Simulation summary

orthorhombic CuP3O9 [P212121] | DFT (r2SCAN) | E_f: -1.91 eV/atom
tetragonal KEuCu2F8 [I422] | DFT (r2SCAN) | volume: 13.9 A^3/atom
AgAl7 [Fm-3m] | DFT (r2SCAN) | volume: 16.1 A^3/atom
ScAl(BO3)2 [R-3] | hybrid DFT (HSE06) | theoretical direct band gap: 6.75 eV | theoretical energy gap including spin-orbit interaction: 6.44 eV